| Formula | Symmetry | System | Method | Remark | Result |
|---|---|---|---|---|---|
| beta-Si₃N₄ (0001) with 6.0 OH and 6.0 NH groups per nm² | - | MoCl5 adsorbed, at a gas pressure of 10 Pa, in a 1.50 nm² simulation cell | transition-state theory on r²SCAN+rVV10 | not checked against measurements; includes a surface proton's move; the slab has a lower form | base-10 logarithm of the equilibrium fractional coverage of the intact adsorbate at 250 °C, without reactions 0.0 |
| a-In–Ga–Zn–O with cation ratio In:Ga:Zn = 1:4:1 | - | Ga atom (bonded to 4 O; 3.33 Å from the defect) at an O vacancy holding one H (charge -1; as H on metal; the missing O was bonded to 1 In and 2 Ga; nearest metals Ga at 1.7 Å, In at 1.8 Å, Ga at 2.3 Å, Ga at 3.2 Å and Ga at 3.3 Å) | HSE06 on r²SCAN geometries | such values missed their lab check; a learned potential made the glass; metals trap two of the electrons, and in HSE06 such forms are almost never as stable as charge +1 | ⁷¹Ga quadrupole coupling C_Q (eQV_zz/h) 18.7 MHz |
| elementary step Mo(NH₃)F₆* → Mo(NH₂)(HF)F₅* on β-Mo₂N(001) with Mo/N termination | - | - | RPBE//rev-vdW-DF2 | this method puts whole depositions too far uphill | ΔE_rxn (species adsorbed separately) 0.88 eV |
| clean α-Al₂O₃(0001) slab | - | surface Al atom (bonded to 3 O, and to Cl of the adsorbate; 0.5 Å above the adsorbate-free surface's top heavy atom; one of 2 alike) beside the adsorbed product of the step HfCl3* → HfCl2* + Cl* (earlier: HfCl4 dissociates at its bond to Cl), 0.73 nm⁻² coverage | HSE06 ΔSCF on r²SCAN+rVV10 geometries | its lab check passed, but had no case like this; its calibration, in a metal, may not carry over; the product may have lower forms | Al 2p3/2 core ionization energy (relative to the vacuum level of the surface with no adsorbate, calibrated using one experimental peak) 77.91 eV |
| reactant-side complex (gas-phase ligand exchange, Rh(CH₂CHCH₂)(CO)₂ + AlH₃ → RhH(CO)₂ + AlH₂(CH₂CHCH₂)) | - | singlet state | ωB97X-D3(BJ) | - | distance between the Rh and C atoms whose bond is broken in the reaction 2.16 Å; Rh-C Mayer bond order (bond broken by the reaction) 1.67; distance between the Al and H atoms whose bond is broken in the reaction 1.60 Å; Al-H Mayer bond order (bond broken by the reaction) 0.93; Rh-H internuclear distance for the bond formed in going from reactants to products 3.23 Å; rhodium-hydrogen bond order from Mayer analysis for the bond that the reaction forms 0.03 |
| YPd2O4 | I41/a | r2SCAN structure | LAK + Boltzmann transport with a constant relaxation time | the same calculation in r2SCAN missed its lab check on Hall coefficients for a constant mean free path; the mean Hall coefficient's sign depends on the scattering that is assumed; so anisotropic that a polycrystal's value can lie far from the mean; numerically unsure, as it hardly conducts in one direction | low-field Hall coefficient R0 for H ∥ a at T = 295 K -3.26 ×10⁻¹⁰ m³/C; 295 K low-field ordinary Hall coefficient (B along c, electrons negative, holes positive) 0.669 ×10⁻¹⁰ m³/C; direction-averaged ordinary low-field Hall coefficient RH at 295 K (negative for electrons) -1.95 ×10⁻¹⁰ m³/C |
| bare Co(0001) | - | reaction C6H17N2Si* + H2 → SiMe2(NMe2)2 + H* at a full inhibitor layer of bis(dimethylamino)dimethylsilane (bound by SiMe2(NMe2)2 → SiC6H17N2* + ½ H2; 0.7 per nm²), 1.47 nm² cell, gas at 10 Pa | transition-state theory on optB88-vdW//r²SCAN+rVV10 | r2SCAN+rVV10 missed its lab check on layers' densities and losses; a higher saddle may lie on the way; includes a rearrangement of the surface | Arrhenius activation energy Ea with the adsorbed state as initial state, T = 250 °C 0.38 eV; log10 of the rate constant from the adsorbed state in s⁻¹ at 250 °C 11.7 |
| Et2S adsorbed on bare Cu(111) | - | coverage 1.14 per nm², intact | r²SCAN+rVV10 | this method missed its lab check | adsorption energy, defined as E(adsorbate/surface) − E(surface) − E(free adsorbate) -1.27 eV |
| electron-induced ion-pair dissociation of gaseous Te(CF₃)₂ into CF₃⁺ and Te(CF₃)⁻ | - | - | r²SCAN-D4//ωB97X-D3(BJ) | not checked against measurements | 0 K thermochemical threshold energy 8.60 eV |
| hcp Ru | P63/mmc | Zr migration by the vacancy mechanism, path: the lowest for long-range travel, on Ru's site, paired with a vacancy of Ru | r2SCAN | a rival form or path lies close; the same calculation in PBEsol missed its lab check | migration volume (positive if pressure raises the barrier) 3.0 Å3; dE_m/dε for in-plane biaxial strain, (001) plane (ε > 0 in tension) -75 meV/%; min. dE_m/dε over orientations (uniaxial stress ∥ [100], tensile ε > 0) -72 meV/%; max. dE_m/dε over orientations (uniaxial stress ∥ [100], tensile ε > 0) 28 meV/% |
| entrance-channel complex of the gas-phase BCl₃ + H₂O₂ → BCl₂OOH + HCl protolysis | - | singlet state | ωB97X-D3(BJ) | - | distance between the B and Cl atoms whose bond is broken in the reaction 1.83 Å; B-Cl Mayer bond order (bond broken by the reaction) 1.13; distance between the H and O atoms whose bond is broken in the reaction 0.99 Å; H-O Mayer bond order (bond broken by the reaction) 0.91; B-O internuclear distance for the bond formed in going from reactants to products 1.68 Å; boron-oxygen bond order from Mayer analysis for the bond that the reaction forms 0.71 |
| adsorbed SiCl₂F₂ on the Ni-terminated (100) surface of δ-Ni₂Si (axis convention b < a < c) | - | - | rev-vdW-DF2 | this method missed its lab check on binding energies | harmonic-oscillator adsorption free energy at 10 Pa, 200 °C 0.52 eV; harmonic-oscillator adsorption free energy at 10 Pa, 300 °C 0.76 eV; harmonic-oscillator adsorption free energy at 10 Pa, 400 °C 1.01 eV |
| InGaZnO₄ | P2/m | Os-on-Ga substitution, ordered cation arrangement, net magnetization 2 μB (q = +1), 3 μB (q = 0) | HSE06 | a lower electronic state was found; such barriers missed their lab check, and real ones can be far lower | classical e⁻ capture barrier (CCD curve crossing, q_initial = +1) 0.21 eV; classical barrier for hole capture at charge state 0 (configuration-coordinate diagram) 0.66 eV |
| ZrCl₄ on Ge(100)-(2×1) with each dimer atom capped by a single Cl | - | undissociated, 0.78 molecules/nm² | rev-vdW-DF2//r²SCAN+rVV10 | not checked against measurements | adsorption energy, defined as E(adsorbate/surface) − E(surface) − E(free adsorbate) -0.30 eV |
| a-In–Ga–Zn–O with cation ratio In:Ga:Zn = 10:1:1 | - | O atom (of a hydroxyl; neighbours Zn at 2.08 Å (which has 4 O), In at 2.18 Å (5 O), In at 2.35 Å (6 O); H at 0.985 Å; 0.99 Å from the defect) at interstitial H (charge +1; as a hydroxyl; nearest metals In at 2.5 Å, In at 2.7 Å, Zn at 2.7 Å, In at 2.9 Å and In at 3.1 Å), smeared by 1 eV, energy axis anchored to the peak position measured for ZnO | LAK with a full core hole on r²SCAN geometries | not checked against measurements; a learned potential made the glass | peak absorption cross section at the oxygen K edge (1st peak out of 2) 1.60 Mb; O K-edge XANES peak height (absolute cross section, 2nd of 2 peaks) 0.65 Mb |
| gaseous LaCl2(OMe) | - | name: dichloro(methoxo)lanthanum | ωB97M-V//ωB97X-D3(BJ) | not checked against measurements | ionisation energy (vertical) 10.24 eV; IE_ad 9.39 eV; vertical first electron affinity 0.83 eV; adiabatic EA 0.92 eV; vertical detachment energy of the anion 1.06 eV |